Calculated properties

DFT (PBEsol) run on trigonal Pb3Sn3S4Se2 [No. 156], -1% uniaxial deformation along [11-20] finished: theoretical energy band gap = 0.0 eV
DFT (PBEsol) run on orthorhombic Al5GaP5As [No. 25] finished: theoretical energy band gap = 1.3 eV
hybrid DFT (HSE06) run on monoclinic AgVO3 [No. 12], in the AgTaO3 lattice finished: theoretical energy band gap = 2.7 eV
WC run on hexagonal Mg3PtGa3Ge2 [No. 189] finished: theoretical energy band gap = 0.0 eV
vdW-DF3-opt2 run on triclinic C18H12Br4 [No. 2], (001) biaxial strain, ε = +2.4% finished: theoretical energy band gap = 1.5 eV
hybrid DFT (HSE06) run on monoclinic PdSnTeSe3 [No. 4], -2% uniaxial deformation along [010] finished: theoretical energy band gap = 0.6 eV
hybrid DFT (HSE06) run on hexagonal HfPt6Ge6 [No. 191] finished: theoretical energy band gap = 0.0 eV
HISS run on orthorhombic La4ZnAg5 [No. 38] finished: theoretical energy band gap = 0.0 eV